DFT results

PET-OMAD-S (machine-learned potential) gives orthorhombic tridymite (SiO2) [C2221] (-1.5% uniaxial strain along [010]) an E(ε) − E(0) of 0.633 meV per atom and a uniaxial stress (tension positive) of -0.897 GPa. PBEsol predicts that CaMgZn4As4 [P2/m] (-3.6% biaxial strain in the (001) plane, other dimensions held) has an E(ε) − E(0) of 26.73 meV per atom and an average in-plane stress (σ_xx + σ_yy)/2 (tensile > 0) of -6.609 GPa. WC predicts that orthorhombic PtNi3Ge4 [Pmc21] (+1.5% axial strain in the [100] direction) (remark: doubtful) has an E(ε) − E(0) of 0.690 meV per atom. PBE+D3 predicts that InGaSb2 [P3m1] (-1% biaxial strain in the (0001) plane) has an E(ε) − E(0) of 1.954 meV per atom and an average in-plane stress (σ_xx + σ_yy)/2 (tensile > 0) of -0.988 GPa. PET-MAD-S 1.6 (machine-learned potential) predicts that orthorhombic MgGa2GeN4 [Pmm2] ((001) plane strained biaxially by +2%) has an E(ε) − E(0) of 6.413 meV per atom and an average in-plane stress (σ_xx + σ_yy)/2 (tensile > 0) of 4.300 GPa. Tersoff (force field) predicts that tetragonal GeSi11 [P-4m2] ((001) plane strained biaxially by +1.2%) has an E(ε) − E(0) of 2.531 meV per atom and an average in-plane stress (σ_xx + σ_yy)/2 (tensile > 0) of 1.656 GPa. PET-OMAD-S (machine-learned potential) predicts that orthorhombic WCoSi [Amm2] (-0.8% axial strain in the [010] direction) has an E(ε) − E(0) of 0.860 meV per atom and a uniaxial stress (tension positive) of -2.886 GPa. PET-MAD-S 1.6 (machine-learned potential) predicts that In4GaAlN6 [Cm] (-3.6% uniaxial strain along [100], other dimensions held) has an E(ε) − E(0) of 15.56 meV per atom and a uniaxial stress (tension positive) of -10.08 GPa. LDA predicts that cubic GeBr4 [P-43m] ((001) plane strained biaxially by +3%) has an E(ε) − E(0) of 2.240 meV per atom and an average in-plane stress (σ_xx + σ_yy)/2 (tensile > 0) of 0.349 GPa. PBE gives Ga3Al3As5Sb [Cm] (+2% biaxial strain in the (001) plane, other dimensions held) an E(ε) − E(0) of 8.903 meV per atom and an average in-plane stress (σ_xx + σ_yy)/2 (tensile > 0) of 2.784 GPa. PET-OMat-S (machine-learned potential) gives monoclinic NbMoGe2Si2 [Pm] (+1.5% biaxial strain parallel to (001), zero out-of-plane strain) an E(ε) − E(0) of 7.500 meV per atom and an average in-plane stress (σ_xx + σ_yy)/2 (tensile > 0) of 4.892 GPa. MACE-MPA-0+D3(BJ) (machine-learned potential) predicts that M'-YTaO4 (-0.8% axial strain in the [100] direction) has an E(ε) − E(0) of 0.571 meV per atom and a uniaxial stress (tension positive) of -1.842 GPa. Stillinger-Weber (force field) predicts that tetragonal Hg2STe [P-4m2] (+1.5% axial strain in the [001] direction) has an E(ε) − E(0) of 0.660 meV per atom and a uniaxial stress (tension positive) of 0.487 GPa. rev-vdW-DF2 gives monoclinic Ti2Sn3S10 [C2/m] (+0.75% axial strain in the [010] direction) an E(ε) − E(0) of 0.456 meV per atom and a uniaxial stress (tension positive) of 0.883 GPa. CHGNet 0.3.0 (machine-learned potential) gives tetragonal ZrNbCN [P4/mmm] (-1.5% axial strain in the [001] direction) an E(ε) − E(0) of 2.124 meV per atom and a uniaxial stress (tension positive) of -4.357 GPa. PET-OMAD-S (machine-learned potential) predicts that Co4HfZrSi4 [C2/m] (+2% biaxial strain in the (100) plane) has an E(ε) − E(0) of 10.38 meV per atom and an average in-plane stress (σ_xx + σ_yy)/2 (tensile > 0) of 6.145 GPa. CHGNet 0.3.0 (machine-learned potential) gives a nanosheet of TaWS4 (+3% uniaxial strain along the shortest lattice vector) an E(ε) − E(0) of 5.200 meV per atom and a uniaxial stress as force per unit width (positive for tension) of 1.703 N/m. r²SCAN gives tetragonal Cu2CdGeSe4 ((110) plane strained biaxially by -1.5%) an E(ε) − E(0) of 3.863 meV per atom and an average in-plane stress (σ_xx + σ_yy)/2 (tensile > 0) of -1.697 GPa. PBE predicts that orthorhombic ScGe2NbO6 [Amm2] ((001) plane strained biaxially by -3%) has an E(ε) − E(0) of 14.78 meV per atom and an average in-plane stress (σ_xx + σ_yy)/2 (tensile > 0) of -5.549 GPa. SevenNet-l3i5+D3(BJ) (machine-learned potential) predicts that monoclinic Cs2CdZnO3 [Pc] ((100) plane strained biaxially by +2%) has an E(ε) − E(0) of 4.766 meV per atom and an average in-plane stress (σ_xx + σ_yy)/2 (tensile > 0) of 1.932 GPa. Stillinger-Weber (force field) predicts that Zn7SSe6 [Imm2] (-1.2% uniaxial strain along [100]) has an E(ε) − E(0) of 0.755 meV per atom and a uniaxial stress (tension positive) of -0.904 GPa. MEAM (force field) predicts that tetragonal Si2C3 [I-4m2] (+5.4% [110]/[001] shear strain) has an E(ε) − E(0) of 11.78 meV per atom and a shear stress τ of 8.490 GPa. rigid-ion Morse (force field) predicts that cubic perovskite SrTiO3 (+2.4% axial strain in the [111] direction) has an E(ε) − E(0) of 6.374 meV per atom and a uniaxial stress (tension positive) of 7.010 GPa. PET-MAD-S 1.6 (machine-learned potential) predicts that trigonal PbCdSSe [P3m1] (+1% axial strain in the [11-20] direction) has an E(ε) − E(0) of 0.376 meV per atom and a uniaxial stress (tension positive) of 0.503 GPa.